Simulation summary

When substitutional Ag on the Cu site (12-fold site) in Al6Cu7 [R-3m, rhombohedral] (1 of 28 replaced) is calculated with SOGGA (remark: doubtful), the density of electronic states g(E) within roughly 0.4 eV on either side of the Fermi level is 0.302 states/eV per atom. When a (100)-oriented Pt2MnTa surface [I4/mmm, tetragonal] (5.8 Å slab) is calculated with PBEsol, the average nearest-neighbor distance is 2.702 Å, the separation of the film's two opposite outermost atomic planes is 4.228 Å and the separation of the closest pair of atoms is 2.649 Å. We ran rev-vdW-DF2 on VSe2H [R3m, rhombohedral] and found that its median energy of optical excitations is 3.097 eV. When a (11-20)-oriented CoAuO2 surface [R-3m, rhombohedral] (10.0 Å slab) is calculated with HISS, the max. atomic spin moment m_s is 2.987 Bohr magnetons. We ran PBEsol on Al2Pt2Co2NbTi [C222, orthorhombic] and found that its magnetization M is 0.13 μ_B/atom. We ran rev-vdW-DF2 on a (10-10)-oriented IrZrP surface [P-62m, hexagonal] (5.5 Å slab) and found that its electron work function is 3.81 eV. When Y3Ru2In [P4/mmm] is calculated with r2SCAN+SOC, the density of electronic states g(E) within roughly 0.4 eV on either side of the Fermi level is 0.494 states/eV per atom. When Ni6MgAsP3 [Amm2, orthorhombic] is calculated with PBEsol, the average volume per atom is 12.0 Å^3/atom. When substitutional Cd on the Ca site in calcium disilicide [I41/amd, tetragonal] (1 of 18 replaced) is calculated with HSE06, the density of electronic states g(E) within roughly 0.4 eV on either side of the Fermi level is 0.248 states/eV per atom. We ran r2SCAN on the (11-20) surface of InCrO2 [R-3m] (6.0 Å film) and found that its magnetization M is 0.75 μ_B/atom. When BaCu2Ga5 [Immm] is calculated with LDA, the density of electronic states g(E) within roughly 0.4 eV on either side of the Fermi level is 0.320 states/eV per atom. When substitutional Ni on the Cu site (next to 6 Co and 6 Cu) in Cu4Co3 [R-3m, rhombohedral] (with 25% nickel) is calculated with PBEsol+DMFT, the long-time d-shell moment in the paramagnet (maximum over sites) is 1.010 Bohr magnetons and the max. d-shell μ_inst is 1.672 Bohr magnetons. We ran r2SCAN on a (010)-oriented AuBaSbSe3 surface [P21/m, monoclinic] (6.1 Å slab) and found that its average nearest-neighbor distance is 2.630 Å, its separation of the film's two opposite outermost atomic planes is 4.875 Å and its separation of the closest pair of atoms is 2.443 Å. When substitutional B on the Ga site (5-fold site) in Ga2GeO5 [Pnnm, orthorhombic] (1 of 8 replaced) is calculated with PBEsol, the substitution energy E_sub is 0.37 eV. We ran r2SCAN+D4+SOC on substitutional Tl on the Al site (7-fold site) in Al5Zn2Sr [Immm, orthorhombic] (1 of 20 replaced) and found that its density of electronic states g(E) within roughly 0.4 eV on either side of the Fermi level is 0.258 states/eV per atom. When the neutral O vacancy (site 2 of 2) in Hf3La2O9 [I23, cubic] (28-atom supercell, referenced to the pure elements) is calculated with HSE06, the formation energy is 5.85 eV.